Simulation summary

- VW2GeSi5 (space group Fmm2), (100) surface, 4.5 Å film: MACE-MPA-0 (machine-learned potential) surface energy 1.70 J m⁻²